Computed values

Compound & Symmetry & System & Method & Remark & Result \\
\hline
amorphous phase of In-Ga-Zn-O with 1:4:1 cation stoichiometry & - & O atom (of a hydroxyl; neighbours Ga at 1.94 Å (which has 5 O), Ga at 1.95 Å (5 O); H at 0.969 Å; 0.97 Å from the defect) at interstitial H (charge +1; as a hydroxyl; nearest metals Ga at 2.5 Å, Ga at 2.6 Å, Ga at 2.6 Å, Ga at 3.1 Å and Ga at 3.2 Å) & LAK with a full core hole on r2SCAN geometries & such values missed their lab check; a learned potential made the glass & shift of the onset of the O K-edge absorption (relative to the same atom without the defect) 1.23 eV; shift of the centroid of the O K-edge absorption (relative to the same atom without the defect) 0.61 eV \\
a-In-Ga-O (cation ratio In:Ga = 1:5) & - & O atom (bonded to 1 In and 2 Ga; 3.39 Å from the defect) at interstitial H (charge -1; as a hydroxyl; nearest metals Ga at 2.4 Å, Ga at 2.6 Å, Ga at 2.7 Å, Ga at 2.7 Å and Ga at 2.8 Å) & r²SCAN & such values missed their lab check; a learned potential made the glass; metals trap two of the electrons, and in HSE06 such forms are almost never as stable as charge +1 & quadrupole coupling C_Q of ¹⁷O 4.04 MHz; field-gradient asymmetry η 0.19 \\
Na-doped, O-deficient tetragonal ZrO$_2$ (P42/nmc) with Na on 6.25% of cation sites and compensating vacancies on 4.69% of O sites & - & fully relaxed Zr$_{30}$Na$_2$O$_{61}$ supercell, one special quasi-random structure & HSE06 on r2SCAN+rVV10 geometries & not checked against measurements & computed band gap (counting any defect levels) 5.50 eV \\
fluorine adatom on Si-terminated WSi$_2$(112) (tetragonal) bearing 14.5 preadsorbed fluorine atoms per square nanometre & - & surface cell area 1.24 nm² & rev-vdW-DF2 & this method missed its lab check on clean surfaces; the surface itself rearranges; the layer rearranges into a lower form than its reference; may include a further rebuilding of the surface & adsorption energy (negative if bound) -4.29 eV; change in adsorption energy from the clean surface (positive if weaker) 1.37 eV \\
luzonite Ga3AlAs4 & P-43m & Mo on Al's site, an ordered alloy & DD-RSH-CAM & less sure for a partly filled d or f shell & transition level above valence band (+1/0) 0.89 eV; transition level below conduction band (+1/0) 1.00 eV; transition level above valence band (0/-1) 1.40 eV; transition level below conduction band (0/-1) 0.49 eV \\
gas-phase ligand exchange Cu(dmap)2 + SiH3N(CH3)2 → Cu(N(CH3)2)(dmap) + SiH3OCH(CH2N(CH3)2)(CH3) & - & dmap: 1-dimethylamino-2-propoxide & PBE0-D3(BJ)//ωB97X-D3(BJ) & not checked against measurements & reaction enthalpy at 298 K 48.4 kJ/mol \\
α-cristobalite SiO2(101) with 4.9 single silanols per nm² & - & reaction O-Ni(C5H5)* + NH3 → O-Ni(NH2)* + CpH (co-reactant's ligand exchange; following O-H* + NiCp2 → O-Ni(C5H5)* + CpH; the grafted Ni is bonded to one O of the surface), 1.63 nm² cell & HSE06-D3(BJ)//r2SCAN+rVV10 & r2SCAN+rVV10 missed its lab check on barriers & activation barrier (from the adsorbed state) 2.12 eV; transition-state energy (relative to the separated reactants) 1.09 eV; reverse barrier (from the adsorbed products) 0.43 eV; overall barrier (largest rise from any state to a later one, desorption included) 2.31 eV \\
hafnium silicate & No. 141 & Si-on-Hf antisite defect neighboring an O vacancy, charge -1, spin 1/2, about C1 symmetry, nucleus: O with 2 Si at 1.66 to 1.74 Å and 1 Hf at 2.30 Å, 1.74 Å from the atom with the most spin & r2SCAN on HSE06 geometries & in a test radical the isotropic part was over 25% off the all-electron value & isotropic ¹⁷O hyperfine coupling a -56.8 MHz; axial ¹⁷O hyperfine coupling b (A∥ = a + 2b) -6.91 MHz \\
tungsten & No. 223 & Zn solute & optB86b-vdW on r2SCAN geometries & the same calculation in r2SCAN missed its lab check & equilibrium activation energy of diffusion as an interstitial, from its most stable site 5.86 eV \\
a bilayer of SnSSe (S-Sn-Se from the bottom) on SnS2 sliding from AbC AcB to AbC BaC stacking & - & sites lettered from the bottom, anions in capitals, strained to a common lattice & HSE06-D3(BJ) on r2SCAN+rVV10 geometries & not checked against measurements & change in the electrostatic potential step (vacuum above minus below) -17.4 mV; switchable 2D polarization (half the magnitude of the change in the vertical dipole per area) 0.077 pC/m \\
sinoite (disilicon dinitride oxide) & - & B atom occupying a Si lattice site neighboring a B atom occupying a Si lattice site, charge -1, spin 1/2, about C1 symmetry, nucleus: B with 1 O at 1.46 Å and 3 N at 1.55 to 1.68 Å, part of the defect, 1.68 Å from the atom with the most spin & r2SCAN on HSE06 geometries & - & quadrupole coupling eQVzz/h of ¹¹B 0.74 MHz; net spin on the atom (in its Voronoi cell) -0.014 electrons \\
neutral Si–O bond hydrolysis in Si(OH)$_2$F–OSiH$_3$ (SiO$_2$ cluster model) in water & - & microsolvated by 4 additional waters, in pure water, associative channel & B3LYP-D4/C-PCM & this method missed its lab check & Gibbs energy rise at 25 °C (between the two points that set ωB97M-V's barrier) 60.6 kJ/mol \\
magnesium and tungsten co-doped ZrO$_2$, monoclinic P21/c polymorph, 6.25% and 6.25% of cation sites respectively & - & fully relaxed Zr$_{28}$Mg$_2$W$_2$O$_{64}$ supercell, one special quasi-random structure & r2SCAN+rVV10 & - & density 5.988 g/cm³; effective polar phonon frequency 340 cm-1 \\
rhodium aluminide & No. 221 & random substitution of aluminum by magnesium, 24% of Al sites, equivalent to 11.8 per 100 total lattice sites & GGA-PBEsol & - & shortest distance from Mg to the nearest Mg 2.95 Å; shortest distance from Mg to the nearest Al 2.96 Å; shortest distance from Mg to the nearest Rh 2.56 Å; shortest distance from Al to the nearest Al 2.98 Å; shortest distance from Al to the nearest Rh 2.50 Å; shortest distance from Rh to the nearest Rh 2.87 Å \\
the reaction Pt(CH2CHCH2)2* + H* → Pt(CH2CHCH2)* + CH3CHCH2* on Si-terminated PtSi(011) (axes b < a < c) precovered with 2.5 H per nm² & - & 1.58 nm² cell & rev-vdW-DF2 & the barrier may be too low, as DFT didn't follow the whole path; DFT didn't follow the whole path & Pt-C distance in the transition state (breaking bond) 2.30 Å; C-H distance in the transition state (forming bond) 1.51 Å; magnitude of the transition state's imaginary frequency (rigid slab) 1303 cm-1; net Bader charge on the adsorbate in the transition state -1.72 e; zero-point correction to the forward barrier -0.11 eV \\
the reaction CHCCHCHC* → CCHCHC* + CH* on Pt(111) & - & - & r2SCAN+rVV10//rev-vdW-DF2 & the same calculation in rev-vdW-DF2 missed its lab check; the saddle has no imaginary mode on a rigid slab & activation barrier from the adsorbed reactant 1.27 eV \\